Computed values

At the rev-vdW-DF2 level, H6Cd2SeSBr6 in P1 shows a me* of 0.28 m_0.
According to r²SCAN, Ba3In2P4 in C2/m has a me* of 0.34 m_0.
According to GGA-PBEsol, CaAgF3 in R3c has a me* of 0.55 m_0.
According to PBEsol+D3(BJ), Mg2HgZnS4 in P3m1 has a me* of 0.17 m_0.
At the GGA-PBEsol level, W3SeO12 in C2 shows a me* of 0.63 m_0.
At the SCAN+rVV10 level, Ag2AuVSe4 in P-42m (remark: doubtful) shows a me* of 1.31 m_0.
According to HSE06, LiZrPtGa in F-43m has a me* of 1.48 m_0.
At the r²SCAN level, TiMn2O6 in P-31m (remark: not the ground state) shows a me* of 0.90 m_0.
At the LMBJ level, CaGa2AsPO7 in R3 shows a me* of 2.32 m_0.
According to r²SCAN, U3WN8 in Pm-3m has a me* of 0.94 m_0.
At the TASK level, Mg2Al3GaS4Se4 in P1 shows a me* of 0.85 m_0.
At the WC level, BaCaCdSb2 in Cmc21 shows a me* of 0.25 m_0.
According to GGA-PBEsol, MgHgS2 in Pmc21 has a me* of 0.16 m_0.
According to LAK, InAl2P2As in Cm (remark: doubtful) has a me* of 0.36 m_0.
According to LDA, HfSnPtSe6 in Cm (remark: doubtful) has a me* of 0.96 m_0.
At the GGA-PBEsol level, K2TeBr4I2 in C2/m shows a me* of 0.52 m_0.